DFT results

ωB97M-V//ωB97X-D3(BJ) gives the gas-phase dissociation Si(OMe)3(OtBu) → Si(OMe)2(OtBu) + OCH3 (remark: not checked against measurements) a bond strength (BDE, 0 K) of 5.38 eV.

B2GP-PLYP-D3(BJ)//ωB97X-D3(BJ) gives the gas-phase dissociation RuEt(CO)2 → Ru(CO)2 + C2H5 (remark: not checked against measurements) a bond strength (BDE, 0 K) of 2.38 eV.

ωB97M-V//ωB97X-D3(BJ) gives the gas-phase dissociation C5Me5 → C9H12 (SMILES CC1=C(C)C(C)=C(C)[C]1) + CH3 (parent molecule: pentamethylcyclopentadienyl radical) (remark: not checked against measurements) a bond strength (BDE, 0 K) of 4.54 eV.

PBE0-D3(BJ)//ωB97X-D3(BJ) predicts that the gas-phase dissociation LuH2 → LuH + H (remark: not checked against measurements) has a bond strength (BDE, 0 K) of 2.32 eV.

r2SCAN-D4//ωB97X-D3(BJ) predicts that the removal of one hydrogen atom from an isolated AlH₃(NH₃) molecule to leave AlH₂(NH₃) (remark: not checked against measurements) has a bond strength (BDE, 0 K) of 3.56 eV.

r2SCAN-D4//ωB97X-D3(BJ) predicts that the removal of one chlorine atom from an isolated AlCl(NCO) molecule to leave Al(NCO) (remark: not checked against measurements) has a bond strength (BDE, 0 K) of 3.40 eV.

PBE0-D3(BJ)//ωB97X-D3(BJ) predicts that the gas-phase dissociation MoEtCl3 → MoEtCl2 + Cl (remark: not checked against measurements) has a bond strength (BDE, 0 K) of 3.77 eV.

PBE0-D3(BJ)//ωB97X-D3(BJ) gives the gas-phase dissociation Li(OH) → Li + OH (remark: not checked against measurements) a bond strength (BDE, 0 K) of 4.10 eV.